Simulation summary

[r²SCAN ΔSCF] amorphous Ga-Zn oxide (Ga:Zn = 5:1), Ga atom (with a share of the trapped electrons; neighbours O at 1.89, 1.90 and 1.94 Å; nearest metal Ga at 2.49 Å; 1.51 Å from the defect) at an O vacancy (charge 0; the missing O was bonded to 3 Ga; nearest metals Ga at 1.5 Å, Ga at 1.5 Å, Ga at 2.4 Å, Ga at 2.9 Å and Ga at 3.3 Å) (remark: not checked against measurements; a learned potential made the glass): Ga 2p chemical shift in binding energy, referenced to the average of all Ga sites in the defect-free film = -0.74 eV
[rev-vdW-DF2 on r²SCAN+rVV10 geometries] H-free amorphous silicon oxycarbide with 9 at.% C (Si42C10O64 model), reaction Si-O + HBr → Si-Br + H-O of one molecule with one Si-O bond, at one 1.67 Å bond picked for a low product, with the attacked Si bonded to 4 O, and the leaving O to 2 Si at an angle of 133° to the bond (remark: the same calculation in r2SCAN+rVV10 missed its lab check on reaction energies; the glass is a bond-switching model): overall reaction energy from the free gas molecule and guest-free glass to the product (negative if downhill) = -0.72 eV
[r²SCAN+rVV10] wurtzite GaN with Zn on 8.33% of the cation sites and Zr on 8.33% of the cation sites, (0001) film at -2% biaxial strain, one quasi-random Ga40Zn4Zr4N48 cell, lowest unconstrained path found for polarization reversal in 48 formula units: saddle-point volume per cation site = 23.33 Å³, c/a (TS) = 1.709, calculated band gap (at the transition state) = 2.05 eV
[RPBE] Ge at the Mo(110)/TaN(0001) coincidence interface with Ta-terminated WC-type TaN, one solute atom per 1.05 nm², matched at 15:14 surface cells, rotated by 0.4°, TaN strained by 1.4% and -0.7% (remark: the same calculation in r2SCAN missed its lab check; an idealized interface, with no sites tried inside the TaN): change in Griffith work of interfacial separation per solute atom (Rice-Wang, negative if embrittling), solute on the TaN fracture surface = -0.84 eV
[optB88-vdW//rev-vdW-DF2] surface step RuH2(PF3)4* + H* → RuH(PF3)4* + H2* on the Al-terminated RuAl(100) surface carrying 13.6 preadsorbed H per nm², 1.61 nm² cell (remark: the same calculation in rev-vdW-DF2 missed its lab check on clean surfaces' barriers; the clean surface's value is doubtful; the clean surface's cell may differ in width): TS energy shift, covered minus clean surface, gas-referenced = -0.77 eV
[rev-vdW-DF2//r²SCAN+rVV10] a-SiO2 with 2.1 OSiMe3/nm² and 2.1 OH/nm², etch step (*O)3Si(OH) + HF(g) + H2O(g) → (*O)2SiF(OH) + *OH + H2O(g) (HF breaking the Si-O back bond, with H2O as the proton's relay), at the Si that starts bonded to O at 1.60, O at 1.61, O at 1.62 and O at 1.65 Å, whose 1.61 Å bond breaks, 1.45 nm² cell (remark: not checked against measurements; one patch of a glass that a learned potential made; one site of one small amorphous model; the product is barely a minimum): reaction energy before product desorption (relative to isolated reactants) = 0.40 eV
[r2SCAN] cubic yttrium(III) oxide, N-on-O substitution, net spin 1 μB at charge +2 and 0 μB at charge +1 (remark: one charge is never the lowest (negative U); the spin is unsure; the host also self-traps holes; such barriers missed their lab check, and real ones can be far lower): height of the crossing point above the initial-state minimum in the configuration coordinate diagram, hole capture at q = +1 = 0.00 eV, Marcus barrier for hole capture in charge state +1 = 0.00 eV
[r2SCAN] baddeleyite-type hafnium dioxide, C–Sn defect pair (C_{O}–Sn_{Hf}), on the O site with 3 Hf neighbours at a mean 2.08 Å, net spin 0 μB at charge +2 and 1 μB at charge +1, in a metastable form at charge +2 (remark: a lower electronic state was found; one charge is never the lowest (negative U); such energies were too low in their lab check): photon energy of vertical emission on electron capture at charge +2, if radiative = 1.72 eV, vertical optical ionization energy, electron to the conduction band, initial charge state +1 = 4.22 eV
[a mean-field microkinetic model on optB88-vdW//rev-vdW-DF2 (worse than guessing on published processes)] thermal ALD of Ru on Ru(10-11) using Ru(acac)3 and HCOOH, doses: 10 Pa for 2 s then 100 Pa for 10 s, with 5 s purges, acac: acetylacetonate (remark: this model missed its lab check; the precursor already loosens a ligand as it lands; the model has no sink for the precursor's carbon, so any that stays limits growth; self-limited growth): net Ru deposition per ALD cycle at 400 °C = 1.9 atoms/nm²
[HSE06 on r²SCAN+rVV10 geometries] CdI2-type PbBr2 bilayer with antiparallel AbC AcB stacking, sites lettered from the bottom, anions in capitals (remark: not checked against measurements): V_top − V_bottom (mean electrostatic potential at each layer's atoms) = -34.9 mV
[r²SCAN+rVV10] Si0.5Ge0.5(100)-(2×1), with one Cl on each dimer atom, etch step (*Ge)SiCl3 + *Ge-Cl → *Ge + *Ge + SiCl4(g) (SiCl4 leaving, with a neighbour's Cl; once the site has reacted with 2 Cl2), at the Si that starts bonded to Cl at 2.07, Cl at 2.07, Cl at 2.08, Cl at 2.68 and Ge at 2.55 Å, whose 2.55 Å bond breaks, 1.22 nm² cell (remark: this method missed its lab check on barriers; includes the strain of a crowded layer; one random arrangement of the alloy): forward barrier height ΔE‡ = 0.29 eV, overall energy barrier (largest increase from any state to a subsequent one, including desorption) = 0.32 eV
[DD-r²SCAN] zinc-blende gallium(III) phosphide, Ga vacancy, net spin 1 μB at charge -2 and 0 μB at charge -3: charge-state transition level (2-/3-) referenced to the VBM = 1.19 eV, charge-state transition level (2-/3-) under the CBM = 1.16 eV
[r2SCAN] an N dangling bond (backed by two Si) with Se in place of the N near the interface of Si3N4 on the polar faces of GaN, 5.4 Å into the amorphous Si3N4 from interface 1, the Ga face, (0001), of GaN against Si3N4 (remark: one site in one model; the defect moves or rebonds away from this site; the same calculation in HSE06 missed its lab check): ε(+2/0) − E_VBM, GaN = 0.99 eV
[PBEsol] H2S-covered zinc-blende ZnS(110) (one molecule per topmost Zn, degree of dissociation into SH and H equal to 1/3), band of the wag of SH2 bonded to Zn (mixed with the rock of SH2 bonded to Zn; the lower in wavenumber of 2 such; one mode per cell) at the reacting site after the step S-H* + SiMe3(NMe2) → S-SiMe3* + HNMe2, 1.2 nm² cell (remark: the product may have lower forms): harmonic vibrational frequency = 535 1/cm
[r²SCAN-D4/SMD//B3LYP-D4] the aqueous cleavage of the Ti-O bond of TiF3-OSi(OH)3 (a cluster model of a silicate of Ti) by water, 3 further explicit waters, in pure water, hydrolysis (remark: this method missed its lab check; no saddle was found, so a constrained structure stands in for it; includes the metal's uptake of water; the metal may hold too few waters; forms with a further bridge, which can be much lower, were left out): transition-state Gibbs energy with respect to the separated reactants (Ti–O scission, 25 °C) = -11.7 kJ/mol
[LAK on r²SCAN geometries] a-InGaZnO4 cooled at a rate of 3 × 10¹² K/s, O atom (bonded to 1 In, 1 Ga and 2 Zn; 3.41 Å from the defect) at an O vacancy with one H 2.2 Å away (charge -1; as H on metal; the missing O was bonded to 1 In, 1 Ga and 2 Zn; the metals nearest to the vacant site are Ga at 1.7 Å, Zn at 1.8 Å, Zn at 2.3 Å, In at 2.4 Å and Zn at 2.9 Å) (remark: such values missed their lab check; a learned potential made the glass; metals trap two of the electrons, and in HSE06 such forms are almost never as stable as charge +1): ¹⁷O quadrupolar coupling constant C_Q = 1.79 MHz